{"compound": "Zr₂Hf₃Sb₃", "space_group": "P6₃/mcm, no. 193", "method": "r2SCAN+rVV10", "volume [Å3/atom]": 21.7}
{"compound": "In₄PtLa", "space_group": "Cmcm, no. 63", "method": "DFT (r2SCAN)", "shear modulus [GPa]": 32.7, "Young's modulus (Y) [GPa]": 86}
{"compound": "VAg₄KO₄", "space_group": "F4̄3m, no. 216", "method": "r2SCAN+rVV10", "net spin moment [Bohr magnetons per atom]": 0.00}
{"compound": "YbRbBr₃", "space_group": "P4/mbm, no. 127", "method": "r2SCAN+rVV10", "net spin moment [Bohr magnetons per atom]": 0.00}
{"compound": "WBa₃N₄", "space_group": "P4̄2₁c, no. 114", "system": "non-spin-polarized", "method": "DFT (PBE)", "volume [Å3/atom]": 20.4}
{"compound": "AcRhN", "space_group": "P4₂/mmc, no. 131", "method": "DFT (r2SCAN)", "volume [Å3/atom]": 19.4}
{"compound": "Nb2BS", "space_group": "P63/mmc", "method": "DFT (PBE)", "volume [Å3/atom]": 14.2}
{"compound": "VCrO₅", "space_group": "P4/n, no. 85", "method": "r2SCAN+U", "E_f [eV/atom]": -1.97}
{"compound": "ScAuMgS₃", "space_group": "R3m, no. 160", "method": "r2SCAN+rVV10", "E_f [eV/atom]": -1.44}
{"compound": "Cu3Se2", "space_group": "P-421m", "method": "DFT (PBE)", "E_f [eV/atom]": -0.13, "measured": "formation enthalpy -96.8 kJ/mol (298.15 K, mean of direct synthesis calorimetry and electrochemical cell results)"}
{"compound": "HoHBr₂", "space_group": "P6₃/mmc, no. 194", "method": "rev-vdW-DF2", "volume [Å3/atom]": 21.6}
{"compound": "NaMoF6", "space_group": "C2/m", "method": "r2SCAN+U", "remark": "the magnetic order is undecided", "net spin moment [Bohr magnetons per atom]": 0.12}